DFT results

NiPdGeSi [Pmm2, #25] / DFT (PBE) / unit cell dimension a: 3.331 Å / cell length b: 3.373 Å / c-axis length: 4.984 Å / mass per unit volume: 7.884 g/cm³ / mean NN distance: 2.389 Å / shortest Pd–neighbor distance in the first coordination shell: 2.399 Å
LiMnSnO4 [Imma] / PBE+U / unit cell dimension a: 5.891 Å / cell length b: 6.226 Å / c-axis length: 9.171 Å
Pt3SSe5 [P3m1, #156], +1% equibiaxial strain in (0001) / PBE+D3(BJ) / unit cell dimension a: 3.779 Å / c-axis length: 14.11 Å / mass per unit volume: 9.633 g/cm³ / mean NN distance: 2.511 Å / shortest Pt–neighbor distance in the first coordination shell: 2.460 Å / longest center-to-vertex distance in the Pt coordination polyhedron: 2.528 Å
TaV2W3 [Cmmm], +0.75% uniaxial strain along [100] / DFT (LDA) / unit cell dimension a: 3.124 Å / cell length b: 4.436 Å / c-axis length: 12.85 Å / mass per unit volume: 15.55 g/cm³ / mean NN distance: 2.609 Å / shortest V–neighbor distance in the first coordination shell: 2.588 Å